Simulation summary

| Formula | Symmetry | Case | Functional | Remark | Result |
|---|---|---|---|---|---|
| corundum (Al$_{2}$O$_{3}$) | - | germanium-silicon pair (Ge$_\text{Al}$–Si$_\text{Al}$), defect charge -2, C3 point symmetry | DFT (r2SCAN) | - | average Si–O bond length over 3 bonds to the defect Si 1.631 angstrom; net integrated spin magnetization 0 μB |
| bixbyite In$_{2}$O$_{3}$ | No. 206 | nitrogen-silicon pair (N$_\text{O}$–Si$_\text{In}$), defect charge +4, C1 point symmetry | PBEsol at r2SCAN's lattice | the defect has a further local mode, which wasn't calculated | average Si–O bond length over 3 bonds to the defect Si 1.643 angstrom; average N–O bond length over 2 bonds to the defect N 1.453 angstrom |
| zircon-type HfSiO$_{4}$ | - | silicon-vacancy pair (Si$_\text{Hf}$–V$_\text{O}$), defect charge -1, C1 point symmetry | HSE06 at r2SCAN's lattice | - | average Si–O bond length over 3 bonds to the defect Si 1.737 angstrom |
| ferroelectric orthorhombic HfO$_{2}$ | - | fluorine-silicon pair (F$_\text{O}$–Si$_\text{Hf}$), q = +1, 3-coordinate O site, point group C1 | HSE06 at r2SCAN's lattice | - | average Si–O bond length over 3 bonds to the defect Si 1.627 angstrom; shortest F–Hf bond length at the defect 2.072 angstrom |